[r2SCAN] wurtzite-derived beta-copper gallium oxide: elastic constant (C11) = 86.5 GPa, elastic constant (C12) = 63.7 GPa, elastic constant (C13) = 22.3 GPa, elastic constant (C22) = 255 GPa, elastic constant (C23) = 50.5 GPa, elastic constant (C33) = 93.7 GPa
[r2SCAN and HSE06] monoclinic CaBi2RuO6 [C2]: elastic constant (C44) = 35.5 GPa, elastic constant (C55) = 37.1 GPa, elastic constant (C66) = 23.1 GPa, elastic constant (C15) = 20.3 GPa, elastic constant (C25) = 5.7 GPa, elastic constant (C35) = 9.3 GPa